| Crystal | Symmetry | System | Method | Remark | Result |
|---|---|---|---|---|---|
| Sc-doped wurtzite AlN with Sc on 8.33% of cation sites | - | (0001) film with ε_xx = ε_yy = -3% in the film plane, one Al44Sc4N48 SQS supercell, all dipoles reversed together via the layered hexagonal structure | r²SCAN+rVV10 | not checked against measurements | polarisation switching barrier 645.1 meV per formula unit; energy of the switched state referenced to the as-built state, dopants staying on the same sites 0.0 meV per formula unit |
| monoclinic HfO2 | - | interstitial cobalt atom (Co_{i}), charge 0, spin 1/2, about C1 symmetry, nucleus: Hf with 7 O at 2.04 to 2.25 Å, 4.88 Å from the atom with the most spin | r²SCAN on HSE06 geometries | hardly checked against measurements for such a metal; the orbital term is left out, and may be large; the isotropic part lacks core polarization | ¹⁷⁷Hf Fermi contact hyperfine interaction -10.8 MHz; dipolar ¹⁷⁷Hf hyperfine coupling constant T (A∥ = a_iso + 2T) -0.39 MHz |
| brookite TiO2 with 1 Al for Ti and 1 Sb for Ti in 16 formula units | - | lowest arrangement found, stress-free | PBEsol | the same calculation in r2SCAN+rVV10 missed its lab check; these methods wrongly put other TiO2 phases below rutile; the brookite cell's phonons weren't tested | energy with the rutile phase taken as zero -16.2 meV per formula unit |
| first intermediate in the aqueous cleavage of the Ge-Ge bond of GeH(GeH3)2-GeH3 (a cluster model of germanium) by water | - | 3 further explicit waters, in pure water, direct path with no adduct; at this point: with the bond broken and a new group on the center | ωB97M-V/SMD//B3LYP-D4 | - | q_IAO(central Ge) 0.54 e; partial charge on the leaving germanium from intrinsic atomic orbital analysis -0.32 e; new-bond Ge–O Wiberg index 0.67 |
| β-Si3N4(0001) with 6.0 NH2 and 6.0 NH per nm² | - | Hf atom (in F5H5HfN3W; bonded to 3 N and F, and to 3 N of the surface) of the adsorbed product of the step Hf-N-H* + WF6 → Hf-N-WF5* + HF (earlier: HfCl4 binds at N-H and loses Cl as HCl, then NH3 replaces the grafted group's Cl with NH2, releasing HCl (three times)), coverage 0.67 per nm² | r²SCAN ΔSCF on r²SCAN+rVV10 geometries | not checked against measurements; the product may have lower forms; less sure for a transition metal in a compound | Hf 4f7/2 BE shift from Hf with 4 bonded Cl neighbors in HfCl4 vapor -4.40 eV; initial-state contribution to the hafnium 4f7/2 chemical shift from hafnium with 4 bonded chlorine neighbours in HfCl4 vapour -3.17 eV; final-state contribution to the Hf 4f7/2 core-level shift relative to Hf bonded to 4 Cl in gas-phase HfCl4 -1.23 eV |
| breakup of surface-bound C2H4 into an adsorbed CH2CH fragment and one hydrogen adatom on the scandium/silicon-terminated (010) face of ScSi (c the shortest axis, b the longest) | - | - | r²SCAN+rVV10//rev-vdW-DF2 | not checked against measurements | reaction energy at infinite separation of the adsorbed species 0.12 eV |
| gaseous InI | - | - | ωB97M-V//PBE0-D3(BJ) | - | ground-state 2S+1 1 |
| gas-phase dissociation ZnMe(OtBu) → ZnMe + OtBu | - | - | B2GP-PLYP-D3(BJ)//ωB97X-D3(BJ) | not checked against measurements | bond dissociation energy (BDE) at 0 K 3.90 eV |
| amorphous Al2O3 with 7.2 OH groups/nm² | - | N atom (bonded to 2 C and Si, and to Al of the surface) of intact adsorbed SiMe2(NMe2)2, 0.90 nm⁻² coverage | PBEsol ΔSCF on r²SCAN+rVV10 geometries | not checked against measurements; one small patch, and a learned potential made the glass; the surface is metastable, as it has a lower form | N 1s BE shift referenced to N attached to 2 C and one Si in BDMADMS vapor 1.31 eV |
| single Cu adatom at an A-type step on Cu(111) with Ag in every other edge site | - | - | transition-state theory on r²SCAN+rVV10 | this method missed its lab check on barriers; the added element's arrangement is assumed | hopping rate per path along the step edge, at its foot, at 25 °C 2.9e+07 s⁻¹; hopping rate per path along the step edge, at its foot, at 100 °C 2.9e+08 s⁻¹; hopping rate per path along the step edge, at its foot, at 250 °C 4.2e+09 s⁻¹; hopping rate per path along the step edge, at its foot, at 400 °C 1.8e+10 s⁻¹ |
| regular In-O bond near the a-Al2O3/a-InGaZnO4 interface | - | 3.3 Å into the amorphous InGaZnO4 from interface 2, total charge 0, reaction: In-O + HF → In-F + H-O | r2SCAN | one path at one site in one model; not checked against measurements | final-state energy on the reaction path, measured from the unreacted neutral site and isolated HF -0.85 eV |
| amorphous SiO2 with 4.1 OH/nm² | - | reaction C2H2N3* + H2O → triazole + OH* at a full inhibitor layer of 1,2,4-triazole (bound by triazole + OH* → C2H2N3* + H2O; 3.4 per nm²), lateral cell area 1.45 nm², under 10 Pa of gas | transition-state theory on ωB97M-V//r²SCAN+rVV10 | r2SCAN+rVV10 missed its lab check on layers' densities and losses; one patch of a glass that a learned potential made; the slab has a lower form | Arrhenius activation energy of the reaction from the adsorbed state at 250 °C 0.32 eV; base-10 logarithm of the unimolecular rate constant from the adsorbed state in s⁻¹ at 250 °C 10.1; log10 of the reverse rate constant in s⁻¹ at 250 °C 4.8; Arrhenius activation energy for product desorption into the gas phase at 250 °C 0.59 eV; log10 of the rate coefficient for desorption of the gaseous product in s⁻¹ at 250 °C 11.0; log10 of the probability of reaction per gas-surface collision at 250 °C -2.3 |
| freestanding (100)-oriented HfO2 thin film 6 cation layers thick, cut from the ferroelectric orthorhombic Pca2_1 phase | - | polar axis c, 1×2 cell, bare, doped with 1 La for Hf and 1 interstitial H per 51 Å² cell, dopants in the outermost cation layer | r²SCAN+rVV10 | not checked against measurements; the doped film is only metastable | average effective coordination number (ECN) of lanthanum atoms 3.8; mean distance from La to its bonded neighbours 2.316 angstrom; average Bader charge on the lanthanum atoms 2.19 e; minimum separation d_min between lanthanum and hydrogen atoms 2.92 angstrom; average change in the vectors between bonded atoms far from any dopant 0.01 angstrom |
| Zr-doped rutile TiO2 (5 Zr replacing Ti in 8 formula units) | - | one quasi-random cell, stress-free, space group Imm2, the ideal rutile cell's axes a ≤ b, single domain at 0 K and fixed strain | r²SCAN+rVV10 with PBEsol's Born charges and ε∞ | this method missed its lab check; the cell is polar, so this may be a frozen ferroelectric's response; undoped rutile TiO2 comes out much too soft | smallest principal component of the static permittivity tensor 33.6; second-largest principal static dielectric constant 54.9; ε_static (largest eigenvalue) 55.4 |
| an extra Cu atom in amorphous Hf2Si2O5N2 | - | Fermi level at mid-gap | PBEsol on r²SCAN geometries | not checked against measurements; a learned potential made the glass | preferred charge state 1 e |
| CH3CCH2 adsorbed on Al-terminated Al3Ti(110) | - | - | rev-vdW-DF2 | - | shortest interfacial C–Al bond, adsorbate C to surface Al 2.05 angstrom; C-H bond length of the adsorbed species 1.10 angstrom; longest intra-adsorbate C-C bond length 1.50 angstrom |
| aqueous [Fe(C3H4N2)2(H2O)4]³⁺ | - | octahedral, sextet, ligand bound by 2 ring N, protonated at ring N ×2; ligand, in any protonation state: pyrazole | ωB97M-V/SMD//B3LYP-D4 with no outer waters | - | IAO net charge q(Fe) 1.95 e; mean intrinsic atomic orbital charge per pyrazole ligand 0.23 e; IAO group charge averaged over the water ligands 0.15 e; charge of the most positive hydrogen atom in the intrinsic atomic orbital basis 0.457 e; N_α − N_β on Fe 4.37 |
| otherwise H-covered Ge(110) | - | reaction GeH2(g) → GeH2* (addition to dangling bonds; the Ge atom bridges the two sites) at two bonded surface atoms (bare Ge and bare Ge), 1.36 nm² cell | r²SCAN+rVV10 | - | minimum length of the two newly formed Ge-Ge bonds in the product state 2.44 angstrom; maximum length of the two newly formed Ge-Ge bonds in the product state 2.44 angstrom |
| polar Pca2₁ phase of Hf0.5Zr0.5O2 with 6.25 cat.% Gd and compensating vacancies on 1.56% of O sites | - | biaxially strained (+3%) (001) film, one Hf15Zr15Gd2O63 special quasi-random supercell, monodomain state, direction 1 the long axis and direction 3 the polar axis, with P measured from fluorite | LDA | not checked against measurements | elastic stiffness constant C11 233 GPa; elastic stiffness constant C22 342 GPa; elastic stiffness constant C33 320 GPa; elastic stiffness constant C23 104 GPa; elastic stiffness constant C13 76 GPa; elastic stiffness constant C12 64 GPa |
| Cu2O | Pn-3m, no. 224 | aluminum replacing copper (Al_{Cu}) | HSE06 | spin-orbit coupling matters here, and is left out; a charge may not be stable | transition level ε(+2/+1) measured from the VBM 0.23 eV; transition level ε(+2/+1) measured down from the CBM 1.80 eV |
| amorphous Ga2O3 | - | O atom (neighbours Ga at 1.88 Å (which has 5 O), Ga at 1.91 Å (5 O), Ga at 1.99 Å (5 O)), non-defective cell, melt-quench realization 1 | HSE06 ΔSCF on r²SCAN geometries | not checked against measurements; a learned potential made the glass | O 1s chemical shift in binding energy, referenced to the average of all O sites in the defect-free film -0.91 eV |
| intermediate in the aqueous cleavage of the Si-Si bond of SiH(OH)2-SiH3 (a cluster model of silicon) by HF | - | 3 further explicit waters, etchant at 1 mol/L, associative path; at this point: adduct | B3LYP-D4/C-PCM | - | length of the Si–Si bond to the leaving group 2.357 angstrom; interatomic distance between Si and F in the new bond 1.787 angstrom; angle between the newly formed bond and the leaving-group bond 86 deg |
| aqueous conversion of [Bi(C3H4N2)(OH)(H2O)5]²⁺ (distorted pentagonal bipyramidal, singlet, ligand bound by 1 ring N, protonated at ring N) to [Bi(C3H4N2)(OH)(H2O)3]²⁺ (square pyramidal, singlet, ligand bound by 1 ring N, protonated at ring N) | - | balanced by liquid water; ligand, in any protonation state: imidazole | r²SCAN-D4/SMD//B3LYP-D4 with no outer waters | not checked against measurements | ΔG° at 25 °C -8.3 kJ mol⁻¹ |
| reaction ScCp3(g) + 6 Al(CH3)3(g) → Al3Sc(s) + 3 AlCp(g) + 18 CH3(g) | - | - | ωB97M-V with measured sublimation enthalpies and rev-vdW-DF2's formation energy of the solid | this method missed its lab check | enthalpy change of the reaction at 298 K 34.97 eV |
| TiSi | Pnma, no. 62 | - | PBEsol + defect scattering theory | not checked against measurements; this defect holds the excess only above a site fraction of about 6e-11 at 400 °C; only the initial slope, as a whole at.% may add far less | off-stoichiometry residual resistivity coefficient per at.% Si excess, for Si atoms occupying Ti sites at low defect concentration 74.9 uOhm cm |
| the reaction Mo(NH)I2* + H* → Mo(NH)I* + HI* on Mo/N-terminated β-Mo2N(001) | - | - | optB88-vdW//rev-vdW-DF2 | this method puts whole depositions too far uphill; the program warned about an electronic state | reaction energy at infinite separation of the adsorbed species 1.82 eV |
| the reaction AlH3(N(CH3)3)* → AlH2(N(CH3)3)* + H* on Ir(111) precovered with 11.6 F per nm² | - | 1.03 nm² cell | rev-vdW-DF2 | this method missed its lab check on clean surfaces' barriers; the saddle has no imaginary mode on a rigid slab; the clean surface's value is doubtful | change in apparent activation energy relative to the clean surface, both measured from the gas phase -2.13 eV |
| gas-phase reaction Al(CH3CH(CH3)O)(CH3)2 + Si(OH)(OSiH3)3 → Al(CH3CH(CH3)O)(CH3)(OH) + Si(CH3)(OSiH3)3 | - | second reactant: a molecular model of a lone silanol; surface modeled: silica | ωB97X-D3(BJ) | - | change in entropy from reactants to products at 298 K and 1 bar -41.3 J/(mol K); ZPE contribution to the enthalpy of reaction 4.6 kJ mol⁻¹ |
| gas-phase reaction Ca(tfac)2 → Ca(tfac) + tfac | - | tfac: trifluoroacetylacetonato | PBE0-D3(BJ) | not checked against measurements | bond-breaking enthalpy at 298 K 522.1 kJ mol⁻¹; ΔS(298 K, 1 bar) for the reaction 202 J/(mol K) |
| bare RuAl(110) surface | - | surface Ru atom (bonded to 6 Al and 4 Ru, and to Cl of the adsorbate; level with the adsorbate-free surface's top heavy atom; one of 2 alike) beside reacted MoCl5 (split into Cl4Mo (on Al and Ru) and Cl (on Al and Ru)), 1.00 nm⁻² coverage | PBEsol ΔSCF on r²SCAN+rVV10 geometries | its lab check passed, but had no case like this; other products may be lower | Ru 3d5/2 CLS relative to the substrate component -0.04 eV |
| amorphous indium gallium zinc oxide with an atomic ratio of In:Ga:Zn = 2:3:1 | - | O atom (bonded to 2 In, 1 Ga and 1 Zn at 1.86 to 2.25 Å), non-defective cell, melt-quench realization 2 | HSE06 on r²SCAN geometries | such values missed their lab check; a learned potential made the glass | ¹⁷O quadrupole coupling constant (C_Q) 3.38 MHz |
| Cl loss from SiCl4* to give SiCl3* and Cl* on the Si-terminated (112) facet of tetragonal-phase MoSi2 already carrying 12.1 O adatoms per nm² | - | supercell area of 1.24 nm² | r²SCAN+rVV10//rev-vdW-DF2 | not checked against measurements; the surface itself rearranges; the layer rearranges into a lower form than its reference; the layer has a lower arrangement that the search missed; may include a further rebuilding of the surface | reaction energy at infinite separation of the adsorbed species -0.29 eV |